crystal; symmetry; theory; net moment [μB/atom]
Ac2C3; I-43d; r²SCAN; 0.0